Bi3SbSeTe5 [Cm] | SevenNet-0+D3(BJ) (machine-learned potential) | average volume per atom: 32 A^3/atom
Al3As2Sb [Imm2] | r2SCAN | average volume per atom: 25 A^3/atom
ZrCoZn [Imma] | MGGAC | DOS near EF (about ±0.2 eV): 1.018 states/eV per atom
Bi2InTe4Cl [C2/m] | PET-MAD-S 1.6 (machine-learned potential) | E_f: -0.4 eV per atom
lanthanum orthoniobate (LaNbO4) [I4_1/amd] | PBEsol | maximum zone-centre vibrational frequency of the computational cell: 867.1 cm-1
RbK2ScCl6 [R-3], +0.5% uniaxial strain along [11-20] | HSE06 | theoretical minimum vertical band gap: 5.910 eV
NaLiSc2Te4 [I-4] | PBEsol+SOC | theoretical band gap: 1.8 eV
HfGe2 [Fddd], on the lattice of TiGe2 | LDA (VWN) | DOS near EF (about ±0.2 eV): 0.284 states/eV per atom
Ag5Sn [R32] | r2SCAN | crystal density: 9.986 g/cm3 | mean nearest-neighbour distance: 2.940 Å | a-axis lattice constant: 5.114 Å | unit cell dimension c: 14.49 Å | Sn-site bond length averaged over the 12 nearest neighbours: 2.956 Å
SrBi2O6 [P-31m] | PBEsol | bulk modulus B: 80 GPa
Pt3AuInSn [P3m1] | PBEsol | ρλ along the c-axis: 12.38 10⁻¹⁶ Ω m²
CdHgZn3Te5 [R3m] | PBEsol | reciprocal of the direction-averaged inverse hole effective mass: 0.122 m0 | Voigt–Reuss–Hill shear modulus: 18.73 GPa | VRH-averaged elastic modulus E: 49.45 GPa | C11: 70.64 GPa | C12: 34.27 GPa
TlCdRhI6 [P312] | PBEsol (remark: doubtful) | mean electronic dielectric constant ε∞: 7.302 | zero-frequency electronic refractive index (directional average): 2.702
Ta2WRu3 [Amm2] | r2SCAN | E_f: -0.1 eV per atom
Ag2In5Al [I4/mmm] | HSE06 (remark: doubtful: it includes the strain energy of another functional's geometry) | E_f: 0.1 eV per atom
CsK2Br3 [Immm] | PBEsol | total (electronic + ionic) dielectric constant: 6
V3Zn6Al2Ga [C2/m] | PET-OMAD-S (machine-learned potential) | average volume per atom: 14 A^3/atom
gahnite (zinc aluminate), -1% biaxial strain in the (001) plane | HSE06 | theoretical minimum vertical band gap: 6.058 eV
MgMn3OTe3 [C2] | HSE06 | maximum site-projected spin moment: 4.421 Bohr magnetons
Hf4N [Pm-3m], -2.25% uniaxial strain along [001], other dimensions held | HSE03 (remark: without LO-TO splitting) | highest optical phonon frequency at Γ: 534 cm-1
AlScGe2O7 [C2] | PBEsol | average electron effective mass: 0.42 m0
ZnGa2SnN4 [I-42m] | PET-OMat-S (machine-learned potential) | Voigt–Reuss–Hill shear modulus: 84.06 GPa | VRH-averaged elastic modulus E: 211.5 GPa | C11: 209.9 GPa | C12: 110.6 GPa | C13: 112.7 GPa | C33: 221.7 GPa
aluminum orthoarsenate (AlAsO4) [Fd-3m] | MACE-MPA-0 (machine-learned potential) | Voigt–Reuss–Hill shear modulus: 60.44 GPa | VRH-averaged elastic modulus E: 163.3 GPa | C11: 212.0 GPa | C12: 168.3 GPa | C44: 116.0 GPa | maximum zone-centre vibrational frequency of the computational cell: 966.5 cm-1
W8Hg [I4/mmm], +3.6% uniaxial strain along [001] | GFN1-xTB (tight binding) | average volume per atom: 17 A^3/atom